Calculated properties

formula, system, theory, remark, result
amorphous InGaZnO4 with 6.9 OH/nm², "reaction O-H* + Si(OEt)4 → O-Si(OEt)3* + EtOH (first ligand exchange), surface cell area 1.16 nm²", HSE06-D3(BJ)//r2SCAN+rVV10, r2SCAN+rVV10 missed its lab check on barriers; a more strongly bound state lies off this path; one patch of a glass that a learned potential made, "kinetic barrier, largest minimum-to-TS energy rise 0.77 eV"
HfF4 surface with (-111) orientation, "ligand transfer F* + SiCl2(CH3)2 → Cl* + SiFCl(CH3)2, which hands Cl to a top Hf atom (originally bonded to 6 F), surface unit cell of 1.78 nm²", r2SCAN+rVV10, this method missed its lab check on barriers, "E(TS) − E(adsorbed state) 0.51 eV; ΔETS (relative to the separated reactants) -0.15 eV; Ea,rev (from the adsorbed products) 0.44 eV"
clean GaP(110), "reaction Sb(CH3)3(g) → Sb(CH3)2* + CH3* (dissociative adsorption; Sb(CH3)2 goes to the P atom and CH3 to the Ga atom) at two bonded surface atoms (bare Ga and bare P), 1.25 nm² cell", RPBE//r2SCAN+rVV10, r2SCAN+rVV10 missed its lab check on barriers; a higher saddle may lie on the way, E_act (adsorbed reactants → TS) 1.68 eV; ΔETS (vs. separated reactants) 1.46 eV; activation barrier for the reverse reaction 1.68 eV
"hydroxylated hexagonal La2O3(0001), with 10.0 OH per nm²", "reaction O-H* + O-AlCl2* → (O)2AlCl* + HCl (later ligand exchange; following O-H* + AlCl3 → O-AlCl2* + HCl; the grafted Al is bonded to one O and one OH of the surface), 1.20 nm² cell", RPBE//r2SCAN+rVV10, r2SCAN+rVV10 missed its lab check on barriers; the initial surface has a lower form; the products lie above the transition state; the saddle covers only part of the step, activation barrier 0.31 eV
single-silanol-terminated (101) surface of α-cristobalite SiO2 with a hydroxyl density of 4.9 nm⁻², "etch step (*O)SiF3 + HF(g) + H2O(g) → *OH + H2O(g) + SiF4(g) (HF breaking the last Si-O back bond, with H2O as the proton's relay), 1.63 nm² supercell", rev-vdW-DF2//r2SCAN+rVV10, r2SCAN+rVV10 missed its lab check on barriers; a barrierless path may exist; a higher saddle may lie on the way; the saddle covers only a later part of the step; the saddle covers only part of the step, "E_act (adsorbed reactants → TS) 0.57 eV; ΔETS vs. isolated reactants -0.72 eV; reverse barrier height measured from the adsorbed product state 0.33 eV; effective barrier (largest energy rise from an earlier to a later state along the pathway, including desorption) 1.27 eV"
silicon-rich amorphous SiN:H network in which H makes up 13% of the atoms (Si52N56H16 cell), "reaction Si-Si + H2 → Si-H + H-Si of one molecule with one Si-Si bond, reaction at the bond whose TS lies lowest of those examined", r2SCAN on r2SCAN+rVV10 geometries, "barely checked against measurements; the glass is a bond-switching model; probably about 0.2 eV too low, to judge by coupled cluster on molecules", Ea (from the molecule's lowest state next to the bond) 1.45 eV
Si(111) with one F on each top Si atom, "etch step (*Si)3Si• + PF5(g) → (*Si)3SiF + PF4(g) (the dangling bond taking F from PF5), surface unit cell of 1.15 nm²", HSE06-D3(BJ)//r2SCAN+rVV10 with a CCSD(T) cluster correction, this method missed its lab check on barriers; semilocal DFT tends to lower or remove radicals' barriers, "E(TS) − E(adsorbed state) 1.28 eV; Ea,rev (from the adsorbed products) 1.19 eV; overall activation energy with desorption included, taken as the largest climb from any state to a later one 1.28 eV"
β-Si3N4(0001) with 6.0 NH2 and 6.0 NH per nm², "etch step (*N)SiF3 + HF(g) → *NH + SiF4(g) (HF breaking the last Si-N back bond; once the site has reacted with 2 HF; the site also has a dative bond), 1.50 nm² cell", HSE06-D3(BJ)//r2SCAN+rVV10, r2SCAN+rVV10 missed its lab check on barriers; a higher saddle may lie on the way; other bonds change too; the reference surface relaxed to a lower form; the saddle covers only a later part of the step, "E(TS) − E(adsorbed state) 0.98 eV; ΔETS (relative to the separated reactants) 0.29 eV; overall activation energy with desorption included, taken as the largest climb from any state to a later one 0.98 eV"
fivefold site on the (100) surface of ScF3, "ligand transfer F* + CCl4 → Cl* + CFCl3, which hands Cl to a top Sc atom (originally bonded to 5 F), surface unit cell of 1.62 nm²", HSE06-D3(BJ)//r2SCAN+rVV10, r2SCAN+rVV10 missed its lab check on barriers; the saddle may be that of another motion, "E(TS) − E(adsorbed state) 0.91 eV; ΔETS (relative to the separated reactants) 0.26 eV; Ea,rev (from the adsorbed products) 0.61 eV; overall activation energy with desorption included, taken as the largest climb from any state to a later one 0.91 eV"
a-WO3, "reaction W-O + H2S → W-SH + H-O of one molecule with one W-O bond, for one 1.94 Å W–O bond chosen for its low-energy transition state, attacked W coordinated by 5 O, leaving O by 2 W, W–O–W angle 105°", PBE0-D3(BJ) on r2SCAN+rVV10 geometries, "barely checked against measurements; a learned potential made the glass; other bonds change too; its cells are open ones, with large voids; probably about 0.2 eV too low, to judge by coupled cluster on molecules; the search is unsure in glasses with a metal; the attacked bond doesn't fully break", Ea (from the molecule's lowest state next to the bond) 0.69 eV
clean InP(110), "etch step HF(g) → F (on 1 In) + H (on 1 P) (HF splitting its H-F bond, starting over In and P), 1.47 nm² supercell", HSE06-D3(BJ)//r2SCAN+rVV10, not checked against measurements, E_act (adsorbed reactants → TS) 0.35 eV; ΔETS vs. isolated reactants -0.25 eV; reverse barrier height 0.39 eV
bare 4H-SiC (11-20) slab, "etch step CCl4(g) → CCl3 (on 1 Si) + Cl (on 1 Si), where the CCl3 is held only through its Cl, with no bond from its C to the surface (CCl4 breaking its C-Cl bond), surface unit cell of 1.07 nm²", r2SCAN+rVV10, not checked against measurements, E(TS) − E(adsorbed state) 0.04 eV; ΔETS (relative to the separated reactants) -0.82 eV; overall activation barrier (maximum energy increase from any state to a subsequent one) 0.04 eV
clean (111) surface of Ni, "reaction SiH4 → SiH3* + H* (dissociative adsorption), surface cell area 0.83 nm²", r2SCAN+rVV10, this method missed its lab check on barriers; no saddle was found, energy barrier measured from the start of the path 0.00 eV
"Ge(100)-(2×1), with one H on each dimer atom", "reaction Ge-H* + SiH3(NiPr2) → Ge-NiPr2* + SiH4 (ligand's swap with surface hydrogen), 1.28 nm² cell", rev-vdW-DF2//r2SCAN+rVV10, not checked against measurements, "barrier height referenced to the adsorbed state 1.64 eV; energy of the transition state above the separated reactants 1.20 eV; activation energy of the reverse reaction starting from the adsorbed products 0.98 eV; overall reaction barrier, maximum energy rise from any state to a subsequent state, including product desorption 1.64 eV"
bare TiN(100), "reaction CoCp(CO)2 → Co(C5H5)(CO)* + CO* (dissociative adsorption), 1.16 nm² cell", r2SCAN+rVV10, this method missed its lab check on barriers; its electronic state is in doubt, barrier height referenced to the adsorbed state 0.34 eV; effective energy barrier (largest climb from any state to any later state on the path) 0.34 eV
α-Al2O3(0001) hydroxylated to 15.3 bridging OH/nm², "reaction O-H* + ZrI4 → O-ZrI3* + HI (first ligand exchange), 1.37 nm² surface cell", r2SCAN+rVV10, this method missed its lab check on barriers; a higher saddle may lie on the way; a lower path may exist, "E_act (adsorbed reactants → TS) 1.79 eV; ΔETS (vs. separated reactants) -1.00 eV; Ea,rev (from adsorbed products) 0.79 eV"
hydroxylated wurtzite ZnO(0001) (5.6 bridging OH nm⁻²), "reaction O-Ga(NMe2)2* + H2O → O-Ga(NMe2)(OH)* + HNMe2 (co-reactant's ligand exchange; following O-H* + Ga(NMe2)3 → O-Ga(NMe2)2* + HNMe2; the grafted Ga is bonded to one O and one OH of the surface), surface cell area 1.08 nm²", rev-vdW-DF2//r2SCAN+rVV10, r2SCAN+rVV10 missed its lab check on barriers; a higher saddle may lie on the way; a lower path may exist; the barrier may be largely the molecule's release from another site; the polar slab has an unscreened field, barrier height referenced to the adsorbed state 1.16 eV; energy of the transition state above the separated reactants -0.05 eV; activation energy of the reverse reaction starting from the adsorbed products 0.49 eV
clean (110) surface of W, "reaction Ni(CO)4 → Ni(CO)3* + CO* (dissociative adsorption), surface cell area 1.13 nm²", RPBE//r2SCAN+rVV10, r2SCAN+rVV10 missed its lab check on barriers; a lower path may exist, barrier height referenced to the adsorbed state 0.14 eV; energy of the transition state above the separated reactants -2.47 eV; activation energy of the reverse reaction 0.07 eV
"hydroxylated rutile SnO2(110), with 4.7 terminal OH and 4.7 bridging OH per nm²", "reaction O-H* + SnCl2 → O-SnCl* + HCl (first ligand exchange), 1.29 nm² cell", r2SCAN+rVV10, this method missed its lab check on barriers; a lower path may exist; other bonds change too; sensitive to the slab's thickness, "barrier height referenced to the adsorbed state 0.92 eV; overall reaction barrier, maximum energy rise from any state to a subsequent state, including product desorption 1.33 eV"
"H-covered Si0.5Ge0.5(100) surface (2×1, 1 H on each dimer atom)", "etch step (*Si)Ge(OH)3 + H2O(g) + H2O(g) → *SiH + Ge(OH)4(g) + H2O(g) (H2O breaking the last Ge-Si back bond, with a second H2O as the proton's relay; once the site has reacted with 2 H2O), Ge site with initial Ge-O bond lengths of 1.78, 1.79 and 1.80 Å and Ge-Si of 2.40 Å, cleavage of the 2.40 Å bond, 1.22 nm² surface cell", rev-vdW-DF2//r2SCAN+rVV10, r2SCAN+rVV10 missed its lab check on barriers; one random arrangement of the alloy; the relay never takes the proton, E_act (adsorbed reactants → TS) 2.01 eV; ΔETS vs. isolated reactants 1.06 eV
otherwise clean AlN(10-10), "reaction GaCl3(g) + NH2* → NH(GaCl2)* + HCl(g) (exchange with a surface group; the two bonds swap partners) at a surface Al atom, a neighbouring N bears H, 1.23 nm² cell", HSE06-D3(BJ)//r2SCAN+rVV10, not checked against measurements; the products lie above the transition state; the reference surface relaxed to a lower form; the saddle covers only part of the step; the surface rearranged as it relaxed, "barrier height referenced to the adsorbed state 2.40 eV; energy of the transition state above the separated reactants -1.70 eV; overall reaction barrier, maximum energy rise from any state to a subsequent state, including product desorption 3.18 eV"
clean GaSb(110), "reaction AsH3(g) → AsH2* + H* (dissociative adsorption; AsH2 goes to the Ga atom and H to the Sb atom) at two bonded surface atoms (bare Ga and bare Sb), 1.58 nm² cell", RPBE//r2SCAN+rVV10, r2SCAN+rVV10 missed its lab check on barriers, barrier height referenced to the adsorbed state 0.99 eV; energy of the transition state above the separated reactants 0.95 eV; activation energy of the reverse reaction 0.61 eV
a-La2Si2O7, "reaction Si-O + HF → Si-F + H-O of one molecule with one Si-O bond, averaged over 2 representative bonds", r2SCAN+rVV10, "barely checked against measurements; a learned potential made the glass; probably about 0.2 eV too low, to judge by coupled cluster on molecules; the search is unsure in glasses with a metal; many such bonds gave no path; the molecule may have easier ways to react; at some sites the attacked bond doesn't fully break; includes the molecule's move from another atom, where it may react more easily", Ea (from the molecule's lowest state next to the bond) 0.87 eV
mono-H-terminated diamond(100)-(2×1) with one H per dimer atom, "etch step (*C)2(*CH)CH + NF2(g) → (*C)2(*CH)C• + NHF2(g) (NF2• taking H), 1.01 nm² supercell", HSE06-D3(BJ)//r2SCAN+rVV10 with a CCSD(T) cluster correction, this method missed its lab check on barriers; semilocal DFT tends to lower or remove radicals' barriers, "E_act (adsorbed reactants → TS) 1.18 eV; ΔETS vs. isolated reactants 1.09 eV; effective barrier (largest energy rise from an earlier to a later state along the pathway, including desorption) 1.43 eV"